Simulation summary

| crystal | symmetry | system | method | remark | result |
|---|---|---|---|---|---|
| La2O | #123 | (1 1 0) slab, 10.2 Å thick layer | HSE06 | - | calculated band gap 0.00 eV |
| TlO4Br | Pnma | (001) surface, 7.6 Å film | PBEsol | - | electron affinity 4.59 eV |
| Y2PdAu3Ga4 | #115 | neutral gallium vacancy defect (site 3 of 3), 30-atom simulation cell | r²SCAN | - | mean outward shift of the defect site's first shell of neighbours -0.300 Å; largest shift of a host atom 0.868 Å |
| WMoTe2SSe | - | 2D form | PBEsol | doubtful | ionization energy 5.11 eV |
| La3NiSn | #194 | substitutional cadmium impurity at the tin site, 1 in every 6 substituted | BEEF-vdW | - | density of states within about 0.4 eV of the Fermi level 1.186 states/eV per atom |
| SrMg2O3 | #71 | (1 0 0) slab, 10.0 Å thick layer | r2SCAN+D3(BJ)-ATM | - | electron affinity 1.75 eV |
| SrAu4ZnIn | - | (100)-cut slab, ~7 Å thick, outermost Au replaced by Pt | PBEsol | - | work function 3.86 eV |
| Ir5In3 | #65 | - | optB88-vdW | - | density of states within about 0.4 eV of the Fermi level 0.956 states/eV per atom |
| Cs2AuBr7 | #139 | neutral bromine vacancy defect (next to 1 Br), 30-atom simulation cell | r²SCAN | - | mean outward shift of the defect site's first shell of neighbours -2.355 Å; largest shift of a host atom 2.355 Å |
| MgTiF6 | #163 | - | HSE12 | - | calculated widest gap near the Fermi level 7.620 eV; calculated gap between filled and empty levels 7.620 eV |
| K2Mg2CuAgSe4 | #2 | - | r²SCAN | - | volume 26.9 Å³/atom |
| PuRu | #221 | (1 1 0) slab, 4.7 Å thick layer | PBEsol+SOC | doubtful | work function 3.51 eV |